At the r2SCAN meta-GGA level, an O atom (bonded to 1 In and 2 Ga; 3.46 Å from the defect) at interstitial H (charge +1; as a hydroxyl; nearest metals Zn at 2.5 Å, Zn at 2.5 Å, In at 2.7 Å, In at 2.7 Å and In at 2.7 Å) in amorphous In-Ga-Zn oxide (In:Ga:Zn = 1:1:2) (remark: such values missed their lab check; a learned potential made the glass; includes a lasting rearrangement of the glass) shows a C_Q(¹⁷O) of -3.81 MHz and a η$_{Q}$ of 0.71. At the r2SCAN meta-GGA level, an O atom (bonded to 3 In; 2.81 Å from the defect) at interstitial H (charge +1; as a hydroxyl; nearest metals Ga at 2.5 Å, In at 2.7 Å, In at 2.7 Å, Ga at 2.8 Å and In at 3.1 Å) in amorphous oxide of In and Ga in the atomic ratio 1:1 (remark: such values missed their lab check; a learned potential made the glass) shows a C_Q(¹⁷O) of 5.38 MHz and a η$_{Q}$ of 0.35. At the HSE06 on r2SCAN geometries level, an O atom (bonded to 3 In and 1 Ga at 1.83 to 2.26 Å) (the higher in coupling of 2 such) in amorphous oxide of In and Ga in the atomic ratio 2:1 (defect-free, quenched sample 3) (remark: such values missed their lab check; a learned potential made the glass) shows a C_Q(¹⁷O) of -1.55 MHz. According to HSE06 on r2SCAN geometries, an O atom (bonded to 2 Ga and 1 Zn; 3.86 Å from the defect) at an O vacancy (charge +2; the missing O was bonded to 2 Ga and 1 Zn; nearest metals Ga at 2.1 Å, Zn at 2.1 Å, Ga at 2.5 Å, Zn at 2.8 Å and Ga at 3.1 Å) in amorphous oxide of Ga and Zn in the atomic ratio 2:1 (remark: such values missed their lab check; a learned potential made the glass; includes a lasting rearrangement of the glass) has a C_Q(¹⁷O) of 5.46 MHz. According to HSE06 on r2SCAN geometries, an O atom (bonded to 2 Ga and 1 Zn at 1.79 to 1.97 Å) (the lower in coupling of 2 such) in amorphous oxide of Ga and Zn in the atomic ratio 5:1 (defect-free, quenched sample 3) (remark: such values missed their lab check; a learned potential made the glass) has a C_Q(¹⁷O) of 4.93 MHz. At the LAK on r2SCAN geometries level, an O atom (bonded to 2 In and 1 Ga; to 3 In and 1 Ga without the defect; 3.79 Å from the defect) at interstitial H (charge -1; as a hydroxyl; nearest metals In at 2.5 Å, In at 2.6 Å, Ga at 2.6 Å, In at 2.6 Å and In at 2.8 Å) in a-In–Ga–Zn–O with cation ratio In:Ga:Zn = 3:2:1 (remark: such values missed their lab check; a learned potential made the glass; it may ionize in a larger cell; metals trap two of the electrons, and in HSE06 such forms are almost never as stable as charge +1) shows a C_Q(¹⁷O) of 5.21 MHz. According to r2SCAN meta-GGA, an O atom (bonded to 3 Ga at 1.84 to 2.06 Å) in amorphous Ga$_{2}$O$_{3}$ (defect-free, quenched sample 7) (remark: such values missed their lab check; a learned potential made the glass) has a C_Q(¹⁷O) of 5.11 MHz and a η$_{Q}$ of 0.84. According to LAK on r2SCAN geometries, an O atom (bonded to 3 In, 1 Ga and 1 Zn; 2.48 Å from the defect) at an O vacancy with one H 2.3 Å away (charge +1; as H on metal; the missing O was bonded to 1 In, 1 Ga and 2 Zn; the metals nearest to the vacant site are Ga at 2.0 Å, Zn at 2.2 Å, Zn at 2.4 Å, In at 3.0 Å and Ga at 3.1 Å) in amorphous InGaZnO$_{4}$ (remark: such values missed their lab check; a learned potential made the glass) has a C_Q(¹⁷O) of 2.20 MHz. According to HSE06 on r2SCAN geometries, an O atom (bonded to 1 Ga and 3 Zn; 2.95 Å from the defect) at interstitial H (charge -1; as a hydroxyl; nearest metals Zn at 2.3 Å, Zn at 2.3 Å, Zn at 2.6 Å, Zn at 2.7 Å and In at 2.8 Å) in a-In–Ga–Zn–O with cation ratio In:Ga:Zn = 1:3:6 (remark: such values missed their lab check; a learned potential made the glass; metals trap two of the electrons, and in HSE06 such forms are almost never as stable as charge +1) has a C_Q(¹⁷O) of -1.70 MHz. According to HSE06 on r2SCAN geometries, an O atom (bonded to 1 Ga and 3 Zn at 1.96 to 2.03 Å) in amorphous In-Ga-Zn oxide (In:Ga:Zn = 2:1:3) (defect-free, quenched sample 3) (remark: such values missed their lab check; a learned potential made the glass) has a C_Q(¹⁷O) of 1.42 MHz. At the LAK on r2SCAN geometries level, an O atom (bonded to 3 Ga; 2.59 Å from the defect) at an O vacancy holding one H (charge -1; as H on metal; the missing O was bonded to 1 In and 2 Ga; nearest metals Ga at 1.7 Å, In at 1.9 Å, Ga at 2.1 Å, Ga at 3.1 Å and Ga at 3.6 Å) in amorphous In-Ga oxide (In:Ga = 1:5) (remark: such values missed their lab check; a learned potential made the glass; metals trap two of the electrons, and in HSE06 such forms are almost never as stable as charge +1) shows a C_Q(¹⁷O) of 4.75 MHz. According to r2SCAN meta-GGA, an O atom (bonded to 3 In and 1 Zn; 3.39 Å from the defect) at an O vacancy holding one H (charge -1; as H on metal; the missing O was bonded to 1 In, 1 Ga and 2 Zn; nearest metals Ga at 1.5 Å, Zn at 1.9 Å, In at 2.0 Å, Zn at 2.7 Å and Zn at 2.8 Å) in a-In–Ga–Zn–O with cation ratio In:Ga:Zn = 5:1:6 (remark: such values missed their lab check; a learned potential made the glass; it may ionize in a larger cell; metals trap two of the electrons, and in HSE06 such forms are almost never as stable as charge +1) has a C_Q(¹⁷O) of 2.52 MHz and a η$_{Q}$ of 0.58.